DFT results

Calculations on a surface O atom (bonded to Si, and to Ga of the adsorbate; 0.5 Å below the adsorbate-free surface's top heavy atom) beside reacted GaMe3 (split into C2H6Ga (on O) and CH3 (on Si)) on CH3-terminated amorphous SiO2 (4.1 Si-CH3 nm⁻²) (coverage 0.69 per nm²) with PBEsol ΔSCF on r²SCAN+rVV10 geometries (remark: its lab check passed, but had no case like this; one small patch, and a learned potential made the glass; other products may be lower) yield an EB(O 1s) (adsorbate-free surface E_vac = 0, calibrated to one experimental line) of 536.04 eV and an O 1s binding energy shift relative to the substrate peak of -1.27 eV.